Calculated properties

At the optB88-vdW//rev-vdW-DF2 level, the elementary step H<sub>2</sub>O* → OH* + H* on (CH<sub>3</sub>)<sub>3</sub>CN-covered Mo(110) with 2.9 preadsorbed (CH<sub>3</sub>)<sub>3</sub>CN per nm² (in-plane cell area 1.75 nm²) (remark: the same calculation in rev-vdW-DF2 missed its lab check on clean surfaces' barriers; the clean surface's cell may differ in width) shows a coverage-induced shift of the transition-state energy from its clean-surface value, both relative to the gas phase of 0.10 eV.

At the r2SCAN+rVV10//rev-vdW-DF2 level, the reaction Ru(cymene)(tmm)* → Ru(tmm)* + cymene* on Ru(0001) precovered with 10.1 H per nm² (1.59 nm² cell, cymene: p-cymene, tmm: trimethylenemethane) (remark: the same calculation in rev-vdW-DF2 missed its lab check on clean surfaces' barriers; the search may have missed a lower arrangement of the layer; DFT didn't follow the whole path; the clean surface's value is doubtful) shows a coverage-induced shift of the transition-state energy from its clean-surface value, both relative to the gas phase of 0.63 eV.